{"compound": "Zr2Al3 (0 1 0)", "space_group": "Fdd2, no. 43", "method": "r²SCAN", "surface energy [J/m²]": 2.07}
{"compound": "Ca2PbSiN4 (0 0 1)", "space_group": "I-42m, no. 121", "method": "r²SCAN", "surface energy [J/m²]": 0.83}